At the r²SCAN+rVV10 level, Cd2Se7Sr5 in C2/m, No. 12 shows a magnetic moment per atom of 0.00 μB/atom.
At the DFT (PBEsol) level, Ca2Pd3Sb in R-3m shows a magnetic moment per atom of 0.00 μB/atom.
At the DFT (r2SCAN) level, CsRb2AuO2 in Pnnm shows a magnetic moment per atom of 0.00 μB/atom.
At the r²SCAN+D4 level, F2Hg in P4/nmm, No. 129 shows a magnetic moment per atom of 0.00 μB/atom.
At the DFT (r2SCAN) level, O4Rb2Te in P4_122, No. 91 shows a magnetic moment per atom of 0.00 μB/atom.
According to r²SCAN+rVV10, AgI2 in C2/m has a magnetic moment per atom of 0.00 μB/atom.
At the DFT (r2SCAN) level, Al2GaLi4Zn in P-4m2, No. 115 shows a magnetic moment per atom of 0.00 μB/atom.
According to DFT (r2SCAN), Ba7Mg in P4/mmm, No. 123 has a magnetic moment per atom of 0.04 μB/atom.
According to DFT (r2SCAN), Na12BeTe3F8 in I-43m has a magnetic moment per atom of 0.00 μB/atom.
At the DFT (r2SCAN) level, Ta2V3Ga in Amm2 shows a magnetic moment per atom of 0.00 μB/atom.
According to r²SCAN+rVV10, Na2CuAlSb2 in Ibam has a magnetic moment per atom of 0.00 μB/atom.
At the r²SCAN+rVV10 level, AsCaLi in Pnma, No. 62 shows a magnetic moment per atom of 0.00 μB/atom.
According to rev-vdW-DF2, HfTe in P-6m2, No. 187 has a magnetic moment per atom of 0.00 μB/atom.
At the r²SCAN+rVV10 level, CaCuGe in P4/nmm, No. 129 shows a magnetic moment per atom of 0.00 μB/atom.
According to rev-vdW-DF2, BF7Sn2 in P31m, No. 157 has a magnetic moment per atom of 0.00 μB/atom.
At the DFT (r2SCAN) level, Li2MgCl4 in Cmmm shows a magnetic moment per atom of 0.00 μB/atom.
According to r²SCAN+rVV10, CsAuS2 in P4/mbm has a magnetic moment per atom of 0.00 μB/atom.
At the DFT (r2SCAN) level, Pt2CuSi6 in I4/mmm shows a magnetic moment per atom of 0.00 μB/atom.
At the DFT (r2SCAN) level, WMo2Te2O15 in R3c shows a magnetic moment per atom of 0.00 μB/atom.
According to DFT (r2SCAN), Ba3Cl3P in Pm-3m, No. 221 has a magnetic moment per atom of 0.00 μB/atom.
At the DFT (PBEsol) level, YRuH3 in Cmcm shows a magnetic moment per atom of 0.00 μB/atom.
According to DFT (r2SCAN), BaAuSi in Immm has a magnetic moment per atom of 0.00 μB/atom.
At the DFT (r2SCAN) level, As2CaCu4 in R-3m, No. 166 shows a magnetic moment per atom of 0.00 μB/atom.
At the DFT (PBE) level, H4O2Y3 in I4/mmm, No. 139 shows a magnetic moment per atom of 0.00 μB/atom.
At the DFT (r2SCAN) level, La2O2Pt in P-3m1, No. 164 shows a magnetic moment per atom of 0.00 μB/atom.
According to r²SCAN+rVV10, F6Li3Lu in R3, No. 146 has a magnetic moment per atom of 0.00 μB/atom.
At the r²SCAN+rVV10 level, BeBrN3 in C2/c, No. 15 shows a magnetic moment per atom of 0.00 μB/atom.
At the HSE06+D3 level, WS2 in P63/mmc shows a magnetic moment per atom of 0.00 μB/atom.
At the r²SCAN+D4 level, CuHgIS in Pmc2_1, No. 26 shows a magnetic moment per atom of 0.00 μB/atom.
According to r²SCAN+D4, O5STi in Cmc2_1, No. 36 has a magnetic moment per atom of 0.00 μB/atom.
According to DFT (r2SCAN), CN2TaZr2 in R3m, No. 160 has a magnetic moment per atom of 0.00 μB/atom.
According to r²SCAN+rVV10, Bi2K4Rb in R-3m, No. 166 has a magnetic moment per atom of 0.00 μB/atom.